Calculated properties

r2SCAN meta-GGA gives KSeO2Cl (P21/m, #11) a formation energy of -1.3 eV per atom.
r2SCAN meta-GGA gives RbLuF4 (Cmcm, #63) a density of 4.74 g/cm³ and a cohesive energy of 5.34 eV/atom.